With DFT-PBEsol, we obtain for Ge3 S2 Se3 Sn2 (space group R3m) (-2.25% uniaxial strain along [0001]) (remark: doubtful: it relaxed to a cell whose proportions differ from the given one's by over 8%) a volume of 22.3 Å³/atom.
Calculations on ordered Sr₂As₀.₅P₀.₅ (space group Cmcm) with DFT (r2SCAN) yield a formation energy of -1.00 eV/atom.
Calculations on Lu1 Pd1 Sn1 (space group P6̄2m) with PBEsol+U yield a density of states within about 0.2 eV of the Fermi level of 0.349 states/eV per atom.
Calculations on Pb1 Se1 Sn1 Te1 (space group Pmc2₁) with hybrid DFT (HSE06) yield a calculated band gap of 0.67 eV.
Calculations on HfTe2 (space group P63mc) (+2% biaxial strain in the (0001) plane, other dimensions held) with r²SCAN+rVV10 yield a lowest optical phonon at the zone centre (negative if imaginary) of 14.91 cm⁻¹.
Calculations on Ag1 Pt1 W1 (space group P4/nmm) (+2.4% biaxial strain in the (001) plane, other dimensions held) with EAM (force field) yield an energy relative to the unstrained cell of 13.52 meV/atom and a mean in-plane stress, positive in tension of 4.980 GPa.
With HSE06+D3(BJ), we obtain for Mo4 S1 Se5 Te2 (space group P1) a calculated smallest direct gap of 1.591 eV and a hole mass (harmonic mean over directions) of 0.857 m_e.
With AM05, we obtain for half-Heusler LiAlSn (space group F4̄3m) a shear modulus (Hill average) of 34.41 GPa, a Young's modulus (Hill average) of 82.81 GPa, an elastic constant C11 of 80.97 GPa, an elastic constant C12 of 29.26 GPa, an elastic constant C44 of 41.67 GPa and a Poisson's ratio (Hill average) of 0.203.